[transition-state theory on r²SCAN+rVV10 (no better than guessing on published processes)] bare Ru(0001) versus amorphous HfO2 with 6.7 OH per nm², initial uptake of MoO2Cl2 after the inhibitor 3-hexyne (100 Pa; a layer with a one-molecule gap in each cell wherever it stays), precursor at 10 Pa (remark: this method missed its lab check on sticking probabilities; first steps on ideal surfaces, not a film's selectivity; one patch of a glass that a learned potential made; this approach missed its lab check on selectivity; uptake on Ru(0001) is rough): log10 of the Ru(0001)/HfO2 uptake rate ratio at 250 °C = -0.1, log10 of the Ru(0001)/HfO2 uptake rate ratio at 400 °C = -0.4